Crystal & Space group & System & Method & Remark & Result \\
\hline
L10 NiZn & P4/mmm & +3% biaxial strain in the (001) plane, other dimensions held & DFT-PBE & - & mean distance to the closest neighbouring atom 2.571 Å; minimum distance from Ni to its nearest neighbors 2.571 Å; longest Ni bond length in the first coordination shell 2.792 Å \\
calcium titanate & R3m, #160 & - & DFT-PBE & doubtful: the cell is unstable against strain in DFT & elastic stiffness constant C11 265.2 GPa; elastic stiffness constant C12 94.53 GPa; elastic stiffness constant C13 67.54 GPa; elastic stiffness constant C33 191.8 GPa; elastic stiffness constant C44 -382.1 GPa \\